compound & space group & system & theory & result & lab value \\
\hline
InN & - & [1$\bar{1}$00], [11$\bar{2}$0] shear strain component = +2.25% & hybrid DFT (HSE06) & calculated electronic band gap 0.7 eV & unstrained InN (wurtzite, P63mc): band gap = 0.7 eV (298 K, approximate) \\
Hf$_{2}$VS$_{2}$Se$_{4}$ & P3m1, #156 & cell parameters taken from Hf$_{2}$TaS$_{2}$Se$_{4}$ & r2SCAN+rVV10 & density of states N(E) averaged over approximately E$_{F}$ ± 0.2 eV 0.231 states/eV per atom; spin polarization near E$_{F}$ 73.28 %; maximum spin magnetic moment on a single atom 1.428 μB & - \\
Al$_{2}$SiO$_{5}$ & Pnnm, #58 & [100], [001] shear strain component = +3.6% & DFT (r2SCAN) & mean nearest-neighbor separation 1.698 Å; shortest bond length from Si to its first coordination sphere 1.620 Å; distance from silicon to the furthest atom in its first coordination sphere 1.644 Å & - \\
C2HgN2Se2 & P21/c & -3% uniaxial strain along [010], other dimensions held & HSE06+D3 & calculated electronic band gap 3.2 eV & - \\
CsCuBr$_{2}$ & P4/nmm, #129 & - & hybrid DFT (HSE06) & volume per atom 33 Å^3/atom & - \\
PtAg3Ga4 & R3 & - & vdW-DF3-opt2 & volume per atom 17 Å^3/atom & - \\
TiNbPt$_{14}$ & P$\bar{1}$, #2 & - & SevenNet-0 (machine-learned potential) & lowest zone-center optical phonon frequency (negative if imaginary) 44.66 cm⁻¹ & - \\
Rh$_{5}$InAl$_{4}$ & P4/mmm, #123 & - & PET-OMAD-S (machine-learned potential) & volume per atom 14 Å^3/atom & - \\